According to PET-MAD-S 1.6 (machine-learned potential), V<sub>4</sub>Pt [R-3m, no. 166] has a lowest optical phonon at the zone centre (negative if imaginary) of 152.3 cm⁻¹.
At the PET-OMAD-S (machine-learned potential) level, Y<sub>2</sub>IrGa<sub>3</sub> [Cm, no. 8] shows a lowest optical phonon at the zone centre (negative if imaginary) of 81.52 cm⁻¹.
According to DFT (PBEsol), ScInN2 [R3m] has a lowest optical phonon at the zone centre (negative if imaginary) of 106.4 cm⁻¹, a mean electronic relative permittivity of 7.104, a mean lattice thermal conductivity at 300 K of 60.44 W/(m K), a lattice thermal conductivity across the c axis at 300 K of 72.28 W/(m K), a lattice thermal conductivity along the c axis at 300 K of 36.76 W/(m K) and a mean lattice thermal conductivity at 300 K with a single isotope of each element of 60.74 W/(m K).
At the DFT (PBEsol) level, HfNi<sub>4</sub>Ga [Cmmm, no. 65] shows a lowest optical phonon at the zone centre (negative if imaginary) of 49.48 cm⁻¹, an electron-phonon coupling constant λ of 0.301 and an electrons' mean free path at 300 K of 6.600 nm.
According to DFT (PBEsol), Sr2Ag3In [Cm] (at 2 GPa) has a lowest optical phonon at the zone centre (negative if imaginary) of 63.94 cm⁻¹.
According to DFT-LDA, KBrF<sub>2</sub> [P6<sub>3</sub>/mmc, no. 194] has a lowest optical phonon at the zone centre (negative if imaginary) of -27.45 cm⁻¹, a mean electronic relative permittivity of 2.362, a long-wavelength refractive index (mean over directions) of 1.537 and a birefringence (extraordinary less ordinary index) of 0.212.
According to r2SCAN meta-GGA, VIr<sub>2</sub>Zn [P4/mmm, no. 123] (-2% biaxial strain in the (001) plane) has a lowest optical phonon at the zone centre (negative if imaginary) of 85.94 cm⁻¹.
According to r2SCAN meta-GGA, ScInCdAl [Pmmm] has a lowest optical phonon at the zone centre (negative if imaginary) of 86.17 cm⁻¹.
At the DFT-LDA level, MgCu<sub>2</sub>SiS<sub>4</sub> [I-42m, no. 121] shows a lowest optical phonon at the zone centre (negative if imaginary) of 79.16 cm⁻¹.
At the r2SCAN meta-GGA level, BaPtSi<sub>3</sub> [I4mm, no. 107] shows a lowest optical phonon at the zone centre (negative if imaginary) of 117.3 cm⁻¹.
According to rev-vdW-DF2, HfRu3B [Pm-3m] has a lowest optical phonon at the zone centre (negative if imaginary) of 124.2 cm⁻¹.
According to r²SCAN+D3(BJ), N2O [Pnma] has a lowest optical phonon at the zone centre (negative if imaginary) of 26.39 cm⁻¹.
At the r²SCAN+D3(BJ) level, SbTe<sub>2</sub> [C2/m, no. 12] shows a lowest optical phonon at the zone centre (negative if imaginary) of 16.66 cm⁻¹.
According to r2SCAN meta-GGA, InAl4P3As2 [R3m] (at 1.5 GPa) has a lowest optical phonon at the zone centre (negative if imaginary) of 49.72 cm⁻¹.
At the r2SCAN meta-GGA level, TaCoRh [C2/m, no. 12] (-0.5% biaxial strain in the (001) plane) shows a lowest optical phonon at the zone centre (negative if imaginary) of 110.9 cm⁻¹.
At the r2SCAN meta-GGA level, Ga<sub>7</sub>Sb<sub>5</sub>As<sub>2</sub> [R3m, no. 160] shows a lowest optical phonon at the zone centre (negative if imaginary) of 29.13 cm⁻¹.